DFT results

pristine Cu(110), C atom (in C2H5; bonded to 3 H and C) of the adsorbed product of the step ZnEt2 → ZnEt* + Et*, adsorbate coverage of 0.93 per nm² | PBEsol ΔSCF on r²SCAN+rVV10 geometries (remark: not checked against measurements; the product may have lower forms) | C 1s CLS (reference: C bonded to 3 H and C in gas-phase Et2Zn, work function φ of the adsorbate-free surface added) -1.71 eV
α-cristobalite SiO2(101) with 4.9 single silanols per nm², C atom (in C4H12NO3Si; bonded to 3 H and N; one of 2 alike) of the adsorbed product of the step O-SiMe2(NMe2)* + O3 → O-SiMe(NMe2)(OOOMe)* (earlier: SiMe2(NMe2)2 binds at O-H and loses NMe2 as HNMe2), coverage 0.61 per nm² | PBEsol ΔSCF on r²SCAN+rVV10 geometries (remark: not checked against measurements; the product may have lower forms) | C 1s BE shift referenced to C attached to 3 H and one N in BDMADMS vapor 0.01 eV
hydroxyl-covered monoclinic HfO2(-111) with OH densities of 2.3 nm⁻² (terminal) and 2.3 nm⁻² (bridging), C atom (in C9H23HfN3; bonded to 3 H and C; one of 3 alike) of the adsorbed product of the step O-Hf(NEtMe)3* + O → O-Hf(NEtMe)2(NMeCHMe)* + OH (earlier: Hf(NEtMe)4 binds at O-H and loses NEtMe as HNEtMe), adsorbate coverage of 0.76 per nm² | HSE06 ΔSCF on r²SCAN+rVV10 geometries (remark: not checked against measurements; the product may have lower forms) | C 1s photoelectron peak shift on the binding-energy scale, taking C bonded to 3 H and one C in vapor-phase TEMAH as zero -0.32 eV
pristine Ir(111), C atom (in C2H4; bonded to 2 H and C, and to Ir of the surface; one of 2 alike) of the adsorbed product of the step Et* → CH2=CH2* + H* (earlier: Et is adsorbed alone), adsorbate coverage of 0.98 per nm² | RPBE ΔSCF on r²SCAN+rVV10 geometries (remark: not checked against measurements; the product may have lower forms) | C 1s binding energy shift with respect to C bound to 3 H and another C in gaseous C2H6 (adsorbate-free surface's work function added) -2.29 eV
p(2×2) asymmetric-dimer phase of clean Si0.5Ge0.5(100), C atom (bonded to 3 H and C; one of 2 alike) of intact adsorbed Ru(EtCp)2, adsorbate coverage of 0.82 per nm² | r²SCAN ΔSCF on r²SCAN+rVV10 geometries (remark: not checked against measurements; one random arrangement of the alloy; partly dissociated, with a bond stretched by over 18%) | core-level C 1s binding-energy shift (relative to C bonded to 3 H and C in gaseous Ru(EtCp)2) -0.32 eV | initial-state part of the C 1s shift (relative to C bonded to 3 H and C in gaseous Ru(EtCp)2) 1.09 eV | final-state (screening) part of the C 1s shift (relative to C bonded to 3 H and C in gaseous Ru(EtCp)2) -1.41 eV
Ru(0001), with a quarter layer of O in hcp hollows (2×2), C atom (in C13H17HfO; bonded to 3 H and O) of reacted Hf(MeCp)2Me(OMe) (split into C13H17HfO (on O) and CH3 (on Ru)), coverage 0.57 per nm² | PBEsol ΔSCF on r²SCAN+rVV10 geometries (remark: not checked against measurements; other products may be lower) | core-level C 1s binding-energy shift (relative to C bonded to 3 H and O in gaseous Hf(MeCp)2Me(OMe), after adding the adsorbate-free surface's work function) -0.54 eV
hydroxyl-covered monoclinic ZrO2(-111) with a bridging OH density of 4.5 × 10¹⁴ cm⁻², C atom (in C4H12N2Zr; bonded to 3 H and N; one of 4 alike) of the adsorbed product of the step O-H* + O-Zr(NMe2)3* → (O)2Zr(NMe2)2* + HNMe2 (earlier: Zr(NMe2)4 binds at O-H and loses NMe2 as HNMe2), adsorbate coverage of 0.75 per nm² | PBEsol ΔSCF on r²SCAN+rVV10 geometries (remark: not checked against measurements; the product may have lower forms) | C 1s core-level binding-energy shift relative to C bonded to 3 H and N in gaseous Zr(NMe2)4, averaged over 8 such atoms -0.78 eV
bare Si(100), with buckled dimers (p(2×2)), C atom (bonded to 3 H and N; one of 4 alike) of intact adsorbed Zr(NEtMe)4, coverage 0.42 per nm² | PBEsol ΔSCF on r²SCAN+rVV10 geometries (remark: not checked against measurements; partly dissociated, with a bond stretched by over 18%) | C 1s CLS relative to gas-phase Zr(NEtMe)4 reference (C bonded to 3 H and N, mean over 4 atoms) 0.08 eV